Relaxed structures from a DFT study of Bi on Ge's site next to interstitial O in Ge (Fd-3m)

They can include metastable forms and reference structures, such as a clean host or a free molecule. Learned potentials proposed many of the starting structures, and made any amorphous part.

A periodic cell (BiGe215O, charge -1), relaxed in HSE06:
217
Lattice="-16.9712 0.0001 0 -0.0001 16.9732 0 0 0 -16.9735" pbc="T T T"
Ge -10.603 0.709 -16.264
Ge -4.925 0.706 -16.295
Ge -7.78 3.543 -16.268
Ge -16.256 6.372 -16.259
Ge -10.595 6.376 -16.261
Ge -4.948 6.371 -16.255
Ge -13.435 9.2 -16.266
Ge -7.775 9.19 -16.262
Ge -2.121 9.191 -16.268
Ge -16.269 12.025 -16.272
Ge -10.605 12.021 -16.265
Ge -4.952 12.01 -16.262
Ge -2.14 14.844 -16.254
Ge -13.428 14.851 -16.264
Ge -7.77 14.854 -16.277
Ge -13.394 3.564 -16.25
Ge -2.08 3.553 -16.22
Ge -16.11 0.738 -16.112
Ge -6.355 2.109 -14.876
Ge -12.019 7.785 -14.852
Ge -14.852 10.613 -14.855
Ge -9.19 10.607 -14.853
Ge -12.018 13.433 -14.854
Ge -6.362 13.439 -14.855
Ge -0.708 13.444 -14.861
Ge -9.189 16.262 -14.856
Ge -12.004 2.126 -14.837
Ge -0.652 2.141 -14.807
Ge -14.84 4.957 -14.843
Ge -9.19 4.95 -14.847
Ge -3.522 4.956 -14.841
Ge -6.36 7.781 -14.843
Ge -0.704 7.783 -14.849
Ge -3.535 10.602 -14.849
Ge -14.761 16.252 -14.764
Ge -3.543 16.26 -14.845
Ge -13.38 0.714 -13.383
Ge -7.776 0.711 -13.446
Ge -2.11 0.71 -13.445
Ge -10.596 3.541 -13.425
Ge -4.945 3.525 -13.45
Ge -16.247 3.565 -13.397
Ge -13.43 6.374 -13.433
Ge -7.774 6.362 -13.436
Ge -2.119 6.37 -13.433
Ge -16.263 9.2 -13.438
Ge -10.605 9.195 -13.437
Ge -4.95 9.195 -13.431
Ge -13.436 12.023 -13.439
Ge -7.779 12.025 -13.442
Ge -2.12 12.031 -13.446
Ge -16.261 14.851 -13.43
Ge -10.606 14.851 -13.439
Ge -4.96 14.858 -13.43
Ge -14.835 2.126 -12.006
Ge -9.184 2.12 -12.019
Ge -3.531 2.117 -12.027
Ge -6.361 4.938 -12.031
Ge -12.018 4.954 -12.02
Ge -0.704 4.97 -12.003
Ge -14.849 7.785 -12.022
Ge -9.192 7.777 -12.024
Ge -3.539 7.77 -12.031
Ge -12.022 10.608 -12.025
Ge -6.368 10.611 -12.026
Ge -0.708 10.619 -12.033
Ge -14.851 13.433 -12.021
Ge -9.195 13.435 -12.028
Ge -3.538 13.438 -12.027
Ge -11.988 16.264 -11.99
Ge -6.373 16.27 -12.021
Ge -0.707 16.268 -12.02
Ge -16.261 0.709 -10.605
Ge -10.589 0.709 -10.591
Ge -4.95 0.706 -10.609
Ge -13.423 3.541 -10.598
Ge -7.771 3.53 -10.605
Ge -2.121 3.536 -10.609
Ge -16.259 6.377 -10.597
Ge -10.603 6.364 -10.605
Ge -4.95 6.354 -10.618
Ge -13.435 9.195 -10.607
Ge -7.779 9.192 -10.611
Ge -2.119 9.186 -10.647
Ge -16.262 12.021 -10.607
Ge -10.61 12.022 -10.612
Ge -4.954 12.022 -10.615
Ge -2.124 14.85 -10.61
Ge -13.436 14.851 -10.608
Ge -7.787 14.852 -10.614
Ge -12.017 2.12 -9.186
Ge -6.363 2.116 -9.187
Ge -0.707 2.122 -9.193
Ge -9.192 4.941 -9.194
Ge -3.538 4.949 -9.196
Ge -14.844 4.95 -9.192
Ge -12.022 7.777 -9.193
Ge -6.371 7.762 -9.204
Ge -0.705 7.807 -9.214
Ge -14.85 10.607 -9.191
Ge -9.197 10.605 -9.199
Ge -3.548 10.563 -9.241
Ge -12.026 13.435 -9.197
Ge -6.372 13.438 -9.203
Ge -0.711 13.432 -9.196
Ge -14.853 16.262 -9.191
Ge -9.19 16.263 -9.192
Ge -3.544 16.257 -9.193
Ge -13.444 0.711 -7.778
Ge -7.781 0.691 -7.783
Ge -2.133 0.71 -7.786
Ge -16.265 3.543 -7.782
Ge -10.603 3.53 -7.772
Ge -4.941 3.527 -7.776
Ge -13.433 6.362 -7.776
Ge -7.778 6.351 -7.78
Ge -2.125 6.402 -7.819
Ge -16.259 9.19 -7.777
Ge -10.609 9.192 -7.781
Ge -4.959 9.176 -7.794
Ge -2.121 11.948 -7.849
Ge -13.44 12.025 -7.781
Ge -7.787 12.023 -7.788
Ge -16.275 14.855 -7.771
Ge -10.612 14.852 -7.788
Ge -4.975 14.853 -7.781
Ge -3.569 13.321 -6.481
Ge -14.873 2.109 -6.356
Ge -9.185 2.116 -6.365
Ge -3.501 2.147 -6.352
Ge -12.029 4.938 -6.363
Ge -6.361 4.941 -6.363
Ge -0.695 5.021 -6.422
Ge -14.84 7.782 -6.361
Ge -9.202 7.762 -6.373
Ge -3.542 7.775 -6.37
Ge -12.024 10.611 -6.369
Ge -6.385 10.582 -6.387
Ge -0.707 10.599 -6.371
Ge -14.853 13.439 -6.363
Ge -9.201 13.438 -6.373
Ge -12.019 16.27 -6.374
Ge -0.736 16.261 -6.361
Ge -6.346 16.312 -6.347
Ge -2.123 14.67 -5.104
Ge -10.607 0.706 -4.951
Ge -2.046 3.605 -4.999
Ge -10.616 6.354 -4.952
Ge -13.429 9.196 -4.951
Ge -7.793 9.176 -4.961
Ge -2.122 9.185 -4.956
Ge -16.259 12.01 -4.953
Ge -10.613 12.023 -4.955
Ge -4.972 11.983 -4.973
Ge -13.429 14.858 -4.961
Ge -7.779 14.853 -4.976
Ge -16.293 0.706 -4.926
Ge -4.886 0.743 -4.887
Ge -13.447 3.525 -4.946
Ge -7.774 3.527 -4.942
Ge -16.252 6.371 -4.95
Ge -4.944 6.353 -4.946
Ge -3.79 15.807 -3.792
Ge -6.478 13.322 -3.57
Ge -12.025 2.117 -3.532
Ge -6.35 2.147 -3.502
Ge -0.657 2.21 -3.526
Ge -9.195 4.949 -3.539
Ge -3.534 4.926 -3.535
Ge -14.837 4.956 -3.524
Ge -12.028 7.771 -3.54
Ge -6.369 7.775 -3.544
Ge -0.708 7.774 -3.535
Ge -14.846 10.602 -3.536
Ge -9.238 10.564 -3.549
Ge -3.542 10.597 -3.544
Ge -12.025 13.438 -3.539
Ge -0.703 13.419 -3.548
Ge -14.844 16.261 -3.544
Ge -9.192 16.257 -3.545
Ge -2.869 1.414 -2.872
O -2.642 16.585 -2.655
Ge -13.443 0.71 -2.111
Ge -7.785 0.71 -2.134
Ge -10.607 3.536 -2.122
Ge -16.216 3.554 -2.081
Ge -13.43 6.371 -2.12
Ge -7.817 6.402 -2.126
Ge -2.124 6.355 -2.125
Ge -16.265 9.191 -2.122
Ge -10.644 9.186 -2.12
Ge -4.954 9.185 -2.123
Ge -7.847 11.949 -2.122
Ge -13.444 12.031 -2.121
Ge -2.129 12.016 -2.13
Ge -5.101 14.672 -2.124
Ge -16.253 14.845 -2.14
Ge -10.607 14.85 -2.125
Ge -4.996 3.604 -2.047
Bi -0.873 16.639 -0.871
Ge -14.805 2.141 -0.653
Ge -9.191 2.122 -0.707
Ge -3.524 2.207 -0.659
Ge -12.001 4.97 -0.705
Ge -6.419 5.02 -0.696
Ge -0.696 4.96 -0.697
Ge -14.846 7.783 -0.705
Ge -9.212 7.807 -0.706
Ge -3.534 7.774 -0.708
Ge -12.031 10.619 -0.709
Ge -6.369 10.599 -0.708
Ge -0.711 10.608 -0.712
Ge -14.859 13.445 -0.709
Ge -9.194 13.432 -0.711
Ge -3.547 13.419 -0.704
Ge -12.018 16.268 -0.708
Ge -6.36 16.262 -0.736

A periodic cell (BiGe215O, charge +1), relaxed in HSE06:
217
Lattice="-16.9712 0.0001 0 -0.0001 16.9732 0 0 0 -16.9735" pbc="T T T"
O -16.585 10.803 -16.861
Ge -16.257 0.727 -16.263
Ge -4.955 0.713 -16.264
Ge -10.563 0.752 -16.252
Ge -13.434 3.548 -16.262
Ge -7.782 3.537 -16.259
Ge -2.125 3.539 -16.266
Ge -4.993 6.316 -16.263
Ge -16.273 6.367 -16.273
Ge -10.61 6.367 -16.262
Ge -2.245 9.095 -16.288
Ge -13.461 9.211 -16.26
Ge -7.779 9.189 -16.265
Ge -10.588 12.029 -16.261
Ge -4.964 12.019 -16.266
Ge -7.774 14.859 -16.262
Ge -2.142 14.863 -16.279
Ge -13.249 15.033 -16.112
Ge -16.09 12.121 -15.815
Ge -14.854 4.96 -14.853
Ge -12.032 7.787 -14.858
Ge -6.367 7.773 -14.852
Ge -0.705 7.804 -14.876
Ge -3.552 10.6 -14.863
Ge -12.016 2.137 -14.847
Ge -6.358 2.132 -14.847
Ge -0.71 2.129 -14.847
Ge -9.194 4.955 -14.849
Ge -3.529 4.957 -14.847
Ge -9.186 10.604 -14.843
Ge -11.948 13.44 -14.79
Ge -6.367 13.439 -14.849
Ge -0.784 13.513 -14.756
Ge -14.855 16.32 -14.801
Ge -9.171 16.284 -14.843
Ge -3.543 16.273 -14.847
Ge -14.661 10.599 -14.63
Ge -13.422 0.744 -13.402
Ge -7.763 0.72 -13.427
Ge -2.117 0.707 -13.435
Ge -16.264 3.545 -13.437
Ge -10.603 3.544 -13.431
Ge -4.94 3.54 -13.434
Ge -13.436 6.369 -13.437
Ge -7.776 6.362 -13.434
Ge -2.109 6.385 -13.445
Ge -16.259 9.195 -13.416
Ge -10.604 9.19 -13.435
Ge -4.954 9.189 -13.436
Ge -7.774 12.023 -13.431
Ge -2.152 12.001 -13.41
Ge -16.25 14.876 -13.391
Ge -10.557 14.877 -13.398
Ge -4.952 14.851 -13.435
Ge -13.304 12.06 -13.289
Ge -14.851 2.146 -12.006
Ge -9.189 2.128 -12.019
Ge -3.533 2.121 -12.022
Ge -6.361 4.949 -12.024
Ge -12.02 4.956 -12.022
Ge -0.708 4.959 -12.027
Ge -14.85 7.771 -12.012
Ge -9.191 7.774 -12.024
Ge -3.534 7.78 -12.026
Ge -6.365 10.603 -12.02
Ge -0.703 10.61 -12.009
Ge -9.162 13.44 -11.996
Ge -3.555 13.433 -12.011
Ge -14.832 13.452 -11.982
Ge -12.011 16.277 -12.008
Ge -6.356 16.271 -12.017
Ge -0.706 16.283 -11.999
Ge -11.933 10.597 -11.936
Ge -16.256 0.716 -10.601
Ge -10.598 0.717 -10.599
Ge -4.943 0.709 -10.605
Ge -13.429 3.548 -10.6
Ge -7.775 3.538 -10.606
Ge -2.12 3.539 -10.616
Ge -16.263 6.361 -10.604
Ge -10.604 6.365 -10.609
Ge -4.949 6.364 -10.613
Ge -13.429 9.19 -10.6
Ge -7.78 9.19 -10.61
Ge -2.125 9.192 -10.606
Ge -16.26 12.024 -10.596
Ge -10.55 12.032 -10.551
Ge -4.959 12.017 -10.6
Ge -2.123 14.846 -10.609
Ge -13.421 14.871 -10.582
Ge -7.76 14.86 -10.593
Ge -12.017 2.127 -9.19
Ge -6.363 2.12 -9.195
Ge -0.711 2.117 -9.207
Ge -9.192 4.95 -9.194
Ge -3.539 4.946 -9.202
Ge -14.848 4.952 -9.195
Ge -12.017 7.773 -9.192
Ge -6.368 7.773 -9.202
Ge -0.71 7.775 -9.197
Ge -14.845 10.604 -9.189
Ge -9.16 10.601 -9.161
Ge -3.539 10.605 -9.194
Ge -12.009 13.441 -9.181
Ge -6.36 13.435 -9.186
Ge -0.709 13.438 -9.191
Ge -14.845 16.281 -9.18
Ge -9.187 16.27 -9.189
Ge -3.535 16.261 -9.195
Ge -13.429 0.716 -7.77
Ge -7.775 0.709 -7.777
Ge -2.123 0.707 -7.789
Ge -16.262 3.52 -7.81
Ge -10.604 3.537 -7.777
Ge -4.951 3.535 -7.784
Ge -13.429 6.356 -7.784
Ge -7.78 6.363 -7.782
Ge -2.126 6.358 -7.79
Ge -16.264 9.187 -7.785
Ge -10.604 9.189 -7.779
Ge -4.959 9.188 -7.79
Ge -13.429 12.02 -7.78
Ge -7.757 12.021 -7.764
Ge -2.125 12.02 -7.783
Ge -16.266 14.858 -7.784
Ge -10.598 14.856 -7.771
Ge -4.951 14.851 -7.781
Ge -14.845 2.142 -6.376
Ge -9.192 2.12 -6.365
Ge -3.542 2.112 -6.374
Ge -12.019 4.949 -6.363
Ge -6.37 4.945 -6.371
Ge -0.718 4.907 -6.41
Ge -14.853 7.759 -6.383
Ge -9.196 7.774 -6.366
Ge -3.552 7.768 -6.384
Ge -12.02 10.602 -6.369
Ge -6.36 10.598 -6.361
Ge -0.716 10.596 -6.375
Ge -14.851 13.438 -6.379
Ge -9.179 13.437 -6.369
Ge -3.545 13.431 -6.374
Ge -12.015 16.27 -6.361
Ge -6.365 16.262 -6.367
Ge -0.708 16.272 -6.372
Ge -16.268 0.736 -4.977
Ge -4.956 0.704 -4.956
Ge -7.782 3.535 -4.953
Ge -2.131 3.525 -4.966
Ge -16.26 6.291 -5.019
Ge -10.609 6.364 -4.95
Ge -4.958 6.358 -4.959
Ge -13.435 9.17 -4.971
Ge -7.784 9.189 -4.956
Ge -2.137 9.175 -4.975
Ge -16.266 12.02 -4.975
Ge -10.589 12.014 -4.969
Ge -4.955 12.015 -4.957
Ge -13.439 14.847 -4.962
Ge -2.142 14.863 -4.974
Ge -10.603 0.707 -4.946
Ge -13.431 3.54 -4.945
Ge -7.774 14.848 -4.949
Ge -0.746 7.658 -3.654
Ge -3.556 4.926 -3.552
Ge -14.898 10.551 -3.579
Ge -3.552 10.591 -3.554
Ge -12.001 13.437 -3.567
Ge -0.741 13.422 -3.583
Ge -14.831 16.312 -3.578
Ge -12.015 2.125 -3.537
Ge -6.375 2.111 -3.543
Ge -0.711 2.129 -3.542
Ge -9.196 4.949 -3.539
Ge -14.847 4.952 -3.535
Ge -12.025 7.774 -3.534
Ge -6.376 7.77 -3.547
Ge -9.19 10.605 -3.536
Ge -6.361 13.432 -3.536
Ge -9.192 16.26 -3.537
Ge -3.542 16.269 -3.537
Ge -16.321 9.046 -2.271
Ge -16.399 14.995 -2.255
Ge -13.336 11.878 -2.236
Ge -13.432 0.723 -2.113
Ge -7.784 0.705 -2.121
Ge -2.15 0.738 -2.129
Ge -16.268 3.541 -2.126
Ge -10.609 3.544 -2.119
Ge -4.972 3.528 -2.129
Ge -2.145 6.33 -2.142
Ge -13.447 6.381 -2.109
Ge -7.781 6.357 -2.125
Ge -10.59 9.173 -2.124
Ge -4.968 9.179 -2.131
Ge -7.776 12.019 -2.123
Ge -2.16 12.038 -2.15
Ge -10.601 14.842 -2.118
Ge -4.956 14.857 -2.123
Ge -0.94 10.306 -0.954
Ge -14.848 2.139 -0.706
Ge -9.177 2.144 -0.711
Ge -3.555 2.138 -0.704
Ge -6.389 4.928 -0.714
Ge -0.715 4.949 -0.712
Ge -12.025 4.96 -0.708
Ge -3.617 7.696 -0.731
Ge -14.888 7.8 -0.717
Ge -9.184 7.766 -0.704
Ge -11.984 10.574 -0.681
Ge -6.368 10.6 -0.71
Ge -9.179 13.439 -0.705
Ge -3.554 13.435 -0.706
Bi -14.79 13.527 -0.694
Ge -11.946 16.335 -0.717
Ge -6.365 16.271 -0.706
Ge -0.747 16.32 -0.692

A periodic cell (BiGe215O, net moment 1 μB), relaxed in HSE06:
217
Lattice="-16.9712 0.0001 0 -0.0001 16.9732 0 0 0 -16.9735" pbc="T T T"
Ge -10.605 0.708 -16.263
Ge -4.958 0.675 -16.275
Ge -7.784 3.543 -16.269
Ge -13.394 3.57 -16.252
Ge -16.257 6.373 -16.259
Ge -10.595 6.379 -16.261
Ge -4.95 6.372 -16.259
Ge -13.437 9.198 -16.267
Ge -7.776 9.192 -16.262
Ge -2.124 9.195 -16.269
Ge -16.269 12.022 -16.272
Ge -10.608 12.016 -16.265
Ge -4.953 12.017 -16.269
Ge -13.425 14.848 -16.265
Ge -7.781 14.846 -16.273
Ge -2.078 3.562 -16.223
Ge -2.155 14.827 -16.238
Ge -16.07 0.77 -16.073
Ge -6.367 2.112 -14.867
Ge -12.021 7.785 -14.852
Ge -0.708 7.784 -14.852
Ge -14.853 10.61 -14.855
Ge -9.191 10.606 -14.852
Ge -3.537 10.607 -14.853
Ge -12.019 13.43 -14.853
Ge -6.365 13.436 -14.856
Ge -0.706 13.436 -14.854
Ge -9.194 16.261 -14.855
Ge -12.005 2.127 -14.839
Ge -0.662 2.144 -14.8
Ge -14.842 4.959 -14.844
Ge -9.192 4.952 -14.847
Ge -3.529 4.959 -14.839
Ge -6.363 7.782 -14.844
Ge -3.544 16.258 -14.834
Ge -14.746 16.242 -14.749
Ge -13.371 0.716 -13.374
Ge -7.783 0.707 -13.442
Ge -2.113 0.71 -13.438
Ge -10.598 3.541 -13.427
Ge -4.949 3.525 -13.448
Ge -16.249 3.57 -13.396
Ge -13.431 6.374 -13.433
Ge -7.776 6.363 -13.436
Ge -2.119 6.372 -13.434
Ge -16.264 9.198 -13.439
Ge -10.607 9.194 -13.437
Ge -4.952 9.198 -13.435
Ge -13.438 12.021 -13.44
Ge -7.781 12.023 -13.441
Ge -2.122 12.026 -13.442
Ge -16.262 14.849 -13.427
Ge -10.608 14.85 -13.438
Ge -4.966 14.853 -13.427
Ge -14.837 2.126 -12.007
Ge -9.187 2.121 -12.018
Ge -3.534 2.12 -12.026
Ge -6.364 4.94 -12.031
Ge -12.019 4.954 -12.021
Ge -0.706 4.974 -12.002
Ge -14.85 7.785 -12.023
Ge -9.194 7.777 -12.025
Ge -3.542 7.771 -12.033
Ge -12.023 10.607 -12.025
Ge -6.369 10.61 -12.026
Ge -0.708 10.614 -12.033
Ge -14.85 13.43 -12.021
Ge -9.197 13.434 -12.028
Ge -3.54 13.436 -12.027
Ge -11.981 16.263 -11.983
Ge -6.375 16.269 -12.019
Ge -0.706 16.267 -12.019
Ge -16.261 0.708 -10.607
Ge -10.583 0.71 -10.585
Ge -4.952 0.706 -10.61
Ge -13.425 3.541 -10.6
Ge -7.772 3.531 -10.606
Ge -2.123 3.539 -10.611
Ge -16.259 6.379 -10.597
Ge -10.605 6.364 -10.606
Ge -4.953 6.355 -10.619
Ge -13.435 9.195 -10.608
Ge -7.781 9.191 -10.613
Ge -2.121 9.184 -10.647
Ge -16.262 12.017 -10.61
Ge -10.611 12.021 -10.613
Ge -4.955 12.021 -10.615
Ge -13.436 14.85 -10.609
Ge -2.124 14.848 -10.612
Ge -7.789 14.85 -10.614
Ge -12.016 2.121 -9.188
Ge -6.359 2.119 -9.188
Ge -0.708 2.125 -9.198
Ge -9.194 4.942 -9.196
Ge -14.844 4.952 -9.194
Ge -3.538 4.95 -9.197
Ge -12.023 7.777 -9.195
Ge -6.373 7.763 -9.206
Ge -0.705 7.808 -9.213
Ge -14.85 10.606 -9.193
Ge -9.199 10.603 -9.201
Ge -3.549 10.563 -9.241
Ge -12.027 13.434 -9.198
Ge -6.377 13.435 -9.206
Ge -0.711 13.427 -9.202
Ge -14.853 16.26 -9.195
Ge -9.184 16.261 -9.185
Ge -3.543 16.258 -9.199
Ge -13.44 0.707 -7.784
Ge -7.779 0.701 -7.78
Ge -2.129 0.709 -7.793
Ge -16.266 3.543 -7.786
Ge -10.604 3.531 -7.773
Ge -4.943 3.533 -7.773
Ge -13.434 6.363 -7.777
Ge -7.782 6.353 -7.783
Ge -2.128 6.404 -7.82
Ge -16.26 9.192 -7.777
Ge -10.611 9.191 -7.782
Ge -4.962 9.177 -7.797
Ge -2.121 11.949 -7.85
Ge -13.44 12.023 -7.782
Ge -7.788 12.02 -7.79
Ge -16.271 14.846 -7.782
Ge -4.966 14.845 -7.791
Ge -10.613 14.851 -7.79
Ge -3.569 13.32 -6.478
Ge -14.865 2.112 -6.368
Ge -9.186 2.119 -6.36
Ge -3.507 2.135 -6.358
Ge -12.029 4.94 -6.365
Ge -6.363 4.947 -6.364
Ge -0.696 5.02 -6.426
Ge -14.842 7.782 -6.364
Ge -9.205 7.763 -6.374
Ge -3.543 7.78 -6.373
Ge -12.024 10.61 -6.37
Ge -6.387 10.582 -6.388
Ge -0.707 10.601 -6.372
Ge -14.854 13.436 -6.366
Ge -9.205 13.435 -6.378
Ge -0.739 16.249 -6.38
Ge -12.018 16.269 -6.376
Ge -6.362 16.281 -6.363
Ge -2.142 14.692 -5.105
Ge -16.274 0.676 -4.959
Ge -10.609 0.706 -4.953
Ge -2.083 3.619 -5.016
Ge -16.256 6.372 -4.951
Ge -10.617 6.355 -4.953
Ge -4.95 6.364 -4.951
Ge -13.433 9.198 -4.953
Ge -7.796 9.177 -4.962
Ge -2.124 9.19 -4.958
Ge -16.267 12.017 -4.953
Ge -10.613 12.021 -4.956
Ge -4.974 11.982 -4.975
Ge -7.79 14.846 -4.967
Ge -13.426 14.853 -4.966
Ge -4.934 0.733 -4.935
Ge -13.446 3.525 -4.95
Ge -7.772 3.533 -4.944
Ge -3.798 15.866 -3.801
Ge -0.606 2.258 -3.626
Ge -6.475 13.322 -3.571
Ge -0.723 13.428 -3.554
Ge -12.024 2.12 -3.535
Ge -6.358 2.135 -3.508
Ge -3.536 4.948 -3.536
Ge -14.835 4.96 -3.53
Ge -9.196 4.95 -3.539
Ge -12.031 7.772 -3.542
Ge -6.372 7.78 -3.543
Ge -0.707 7.781 -3.54
Ge -14.851 10.607 -3.538
Ge -9.238 10.565 -3.55
Ge -3.545 10.598 -3.545
Ge -12.025 13.436 -3.54
Ge -14.833 16.259 -3.544
Ge -9.197 16.258 -3.543
Ge -2.581 1.357 -2.583
O -2.617 16.539 -2.629
Ge -16.238 14.829 -2.154
Ge -13.436 0.71 -2.114
Ge -7.792 0.709 -2.13
Ge -10.609 3.539 -2.123
Ge -16.22 3.564 -2.079
Ge -5.015 3.618 -2.084
Ge -13.431 6.373 -2.12
Ge -7.819 6.404 -2.128
Ge -2.126 6.37 -2.126
Ge -16.266 9.195 -2.124
Ge -10.644 9.185 -2.122
Ge -4.958 9.19 -2.125
Ge -13.441 12.027 -2.122
Ge -7.847 11.95 -2.121
Ge -2.132 12.017 -2.132
Ge -5.103 14.694 -2.142
Ge -10.61 14.848 -2.124
Bi -0.789 16.592 -0.785
Ge -14.798 2.145 -0.663
Ge -9.197 2.125 -0.708
Ge -12 4.974 -0.706
Ge -6.424 5.02 -0.697
Ge -0.703 4.97 -0.704
Ge -14.85 7.784 -0.708
Ge -9.211 7.808 -0.705
Ge -3.539 7.781 -0.708
Ge -12.032 10.614 -0.709
Ge -6.371 10.601 -0.708
Ge -0.713 10.609 -0.713
Ge -14.853 13.437 -0.706
Ge -9.201 13.428 -0.712
Ge -3.554 13.428 -0.722
Ge -6.379 16.249 -0.739
Ge -12.017 16.267 -0.707
Ge -3.625 2.256 -0.607
